Simulation summary

Within r2SCAN on HSE06 geometries, Fe at an interstitial site in beta-Si3N4 (charge 0, spin 1, about S6 symmetry, nucleus: N with 3 Si at 1.73 Å, 4.44 Å from the atom with the most spin, mean of 6 alike) is found to have a quadrupole coupling eQVzz/h of ¹⁴N of -2.37 MHz and a net spin on the atom (in its Voronoi cell) of -0.001 electrons.
The vacancy-Ge pair (V_Ga–Ge_Ga) in hexagonal GaN (charge -1, spin 1/2, about Cs symmetry, nucleus: N with 4 Ga at 1.94 to 1.97 Å, 2.97 Å from the atom with the most spin) was studied in r2SCAN on HSE06 geometries, where its quadrupole coupling eQVzz/h of ¹⁴N equals 0.12 MHz and its net spin on the atom (in its Voronoi cell) equals 0.041 electrons.
C on N's site next to interstitial H in wurtzite AlN in P63mc (charge -1, spin 1/2, about Cs symmetry, nucleus: N with 4 Al at 1.87 to 1.90 Å, 2.62 Å from the atom with the most spin) was studied in r2SCAN on HSE06 geometries (remark: this charge is never the stable one), where its quadrupole coupling eQVzz/h of ¹⁴N equals 0.10 MHz and its net spin on the atom (in its Voronoi cell) equals 0.032 electrons.
Within DFT-HSE06, Fe on Si's site in Si2N2O in Cmc21 (charge 0, spin 2, about C1 symmetry, nucleus: N with 2 Si at 1.73 Å and 1 Fe at 1.81 Å, 1.81 Å from the atom with the most spin) (remark: the sign means little, as η is near 1) is found to have a quadrupole coupling eQVzz/h of ¹⁴N of 1.97 MHz and a field-gradient asymmetry η of 0.98.
Within r2SCAN on HSE06 geometries, the H-H pair (H_i–H_i) in h-BN in #194 (at the measured lattice, charge +1, spin 1/2, about Cs symmetry, nucleus: N with 1 H at 1.03 Å and 3 B at 1.52 to 1.56 Å, 2.28 Å from the atom with the most spin) (remark: this charge is never the stable one) is found to have a quadrupole coupling eQVzz/h of ¹⁴N of 1.80 MHz and a net spin on the atom (in its Voronoi cell) of 0.025 electrons.